Q: What does r²SCAN give for a neutral Rb vacancy in Cs2RbGaF6 in Fm-3m (40-atom cell)?
A: The net spin moment of the cell is 1 μB and the largest spin moment on one atom is 0.071 μB.

Q: What does r2SCANh give for Ta substituting for V in VP2O7 in C2/c (1 in 4)?
A: The net spin moment of the cell is 4 μB and the largest spin moment on one atom is 1.507 μB.

Q: What does LDA give for Lu incorporated on the Sr sublattice in scheelite SrWO$_4$ in I4$_1$/a (25% Lu doping) (remark: doubtful: the moment doesn't fit the electron count, so bands are partly filled on this k-mesh)?
A: The net spin moment of the cell is 0.697 μB and the largest spin moment on one atom is 0.430 μB.

Task: estimate the r2SCAN+rVV10 result for V substituting for Ta in NiTa2O6 in P42/mnm (1 in 8).
Answer: net spin moment of the cell 8 μB and largest spin moment on one atom 1.682 μB

Task: estimate the AM05 result for Mn substituting for Ni in MgNi2 in Fd-3m (1 in 16) (remark: doubtful).
Answer: net spin moment of the cell 2.983 μB

Q: What does EV93 give for N incorporated on the O sublattice in CrGaB$_2$O$_6$ in R-3 (1 out of 24)?
A: The net spin moment of the cell is 11 μB and the largest spin moment on one atom is 2.858 μB.

Task: estimate the LDA result for Sn incorporated on the P sublattice (4-fold site) in LiP in P2$_1$/c (1 out of 32) (remark: doubtful).
Answer: net spin moment of the cell 0.008 μB and largest spin moment on one atom 0.002 μB

Task: estimate the r²SCAN result for Ir incorporated on the Nb sublattice (6-fold site) in Dion–Jacobson phase CsSr$_2$Nb$_3$O$_{10}$ (1 out of 6).
Answer: net spin moment of the cell 2 μB

Q: What does BEEF-vdW give for Sb substituting for Ca in CaCu3O4 in Cmmm (1 in 4) (remark: doubtful: the moment doesn't fit the electron count, so bands are partly filled on this k-mesh)?
A: The net spin moment of the cell is 1.35 μB and the largest spin moment on one atom is 0.295 μB.

Q: What does SCAN+rVV10 give for Ag incorporated on the Ca sublattice in Ca$_2$Al$_2$O$_5$ in Ima2 (1 out of 8)?
A: The net spin moment of the cell is 1 μB and the largest spin moment on one atom is 0.409 μB.

Task: estimate the LDA result for a neutral I vacancy in Rb2MnI6 in Fm-3m (36-atom cell) (remark: doubtful: the moment doesn't fit the electron count, so bands are partly filled on this k-mesh).
Answer: net spin moment of the cell 13.24 μB and largest spin moment on one atom 3.835 μB

Task: estimate the r²SCAN result for a neutral Sb vacancy defect in t-Na$_3$SbS$_4$ (simulation box of 32 atoms).
Answer: net spin moment of the cell 3 μB and largest spin moment on one atom 0.535 μB

Q: What does r²SCAN give for a neutral Cd vacancy defect in CsAuCdSe$_2$ in C2/m (simulation box of 30 atoms) (remark: doubtful: the moment doesn't fit the electron count, so bands are partly filled on this k-mesh)?
A: The net spin moment of the cell is 1.411 μB and the largest spin moment on one atom is 0.216 μB.

Task: estimate the r²SCAN result for Te incorporated on the Zn sublattice (6-fold site) in ordered inverse spinel Zn$_2$TiO$_4$ (1 out of 8).
Answer: net spin moment of the cell 2 μB and largest spin moment on one atom 0.673 μB

Task: estimate the PBEsol result for ZrFe$_4$Au in F-43m.
Answer: net spin moment of the cell 29.59 μB and largest spin moment on one atom 1.964 μB

Q: What does HISS give for Pb incorporated on the Al sublattice (site 4 of 4) in Al$_3$P$_2$As in P-4m2 (1 out of 24) (remark: doubtful)?
A: The net spin moment of the cell is 0.500 μB and the largest spin moment on one atom is 0.065 μB.

Task: estimate the HSE12s result for a neutral O vacancy defect (3-fold site) in MgFeCo$_3$O$_8$ in R-3m (simulation box of 26 atoms).
Answer: net spin moment of the cell 4 μB and largest spin moment on one atom 4.169 μB

Q: What does TASK give for Sn substituting for Sb in InAlPSb in Cc (1 in 8) (remark: doubtful: the moment doesn't fit the electron count, so bands are partly filled on this k-mesh)?
A: The net spin moment of the cell is 0.833 μB and the largest spin moment on one atom is 0.131 μB.

Q: What does PBEsol give for Cl incorporated on the S sublattice in WMoSSe$_3$ in Pmm2 (1 out of 8) (remark: doubtful)?
A: The net spin moment of the cell is 0.000 μB and the largest spin moment on one atom is 0.000 μB.

Q: What does r²SCAN give for Al incorporated on the B sublattice (site 2 of 2) in beta-FeB$_4$O$_7$ (1 out of 16)?
A: The net spin moment of the cell is 16 μB and the largest spin moment on one atom is 3.536 μB.

Task: estimate the r2SCAN+rVV10 result for Sr substituting for K in K3NaFeCl6 in R-3c (1 in 12).
Answer: net spin moment of the cell 15 μB and largest spin moment on one atom 3.470 μB

Task: estimate the DD-r2SCANH result for Se incorporated on the Cl sublattice (4-fold site) in RbCl$_3$ in R-3m (1 out of 24).
Answer: net spin moment of the cell 1 μB and largest spin moment on one atom 0.428 μB

Task: estimate the r2SCAN+rVV10 result for neutral vanadium on the Sc site in ScVF$_6$ in Fm-3m (simulation box of 32 atoms).
Answer: net spin moment of the cell 10 μB and largest spin moment on one atom 1.851 μB

Q: What does r²SCAN give for Ge incorporated on the B sublattice in LiCa$_4$B$_3$N$_6$ in Im-3m (1 out of 6)?
A: The net spin moment of the cell is 1 μB and the largest spin moment on one atom is 0.209 μB.

Task: estimate the AK13 result for Br substituting for Te in Li2PdTeO6 in R3 (1 in 4).
Answer: net spin moment of the cell 1 μB and largest spin moment on one atom 0.215 μB

Q: What does TASK give for C substituting for N (next to 2 Sc and 4 Y) in Y3Sc2InN6 in P2/m (1 in 12) (remark: doubtful)?
A: The net spin moment of the cell is 0.918 μB and the largest spin moment on one atom is 0.304 μB.

Q: What does HSE06 give for Mg incorporated on the Sc sublattice in LaLuSc$_2$O$_6$ in Imm2 (1 out of 6)?
A: The net spin moment of the cell is 1 μB and the largest spin moment on one atom is 0.301 μB.

Task: estimate the r2SCAN+D3(BJ) result for a neutral Zn vacancy defect (site 2 of 5) in Cd$_2$Zn$_5$S$_6$Se in R3m (simulation box of 42 atoms) (remark: doubtful: the moment doesn't fit the electron count, so bands are partly filled on this k-mesh).
Answer: net spin moment of the cell 1.217 μB and largest spin moment on one atom 0.234 μB

Q: What does r²SCAN give for a neutral interstitial Kr atom in BaMg$_2$MnSe$_4$ in Cmcm (simulation box of 32 atoms)?
A: The net spin moment of the cell is 0.000 μB and the largest spin moment on one atom is 4.301 μB.

Task: estimate the LDA result for Na incorporated on the Ca sublattice in α-PbO2-type CaCl$_2$ (1 out of 8).
Answer: net spin moment of the cell 0.903 μB and largest spin moment on one atom 0.120 μB

Q: What does PBEsol give for O incorporated on the F sublattice in LaSF in Pnma (1 out of 8) (remark: doubtful: the moment doesn't fit the electron count, so bands are partly filled on this k-mesh)?
A: The net spin moment of the cell is 0.655 μB and the largest spin moment on one atom is 0.145 μB.

Q: What does PBEsol give for Cr substituting for Mo (next to 3 Se and 3 Te) in a sheet of TaMoSe3Te (1 in 6) (remark: doubtful)?
A: The net spin moment of the cell is 0.171 μB and the largest spin moment on one atom is 0.551 μB.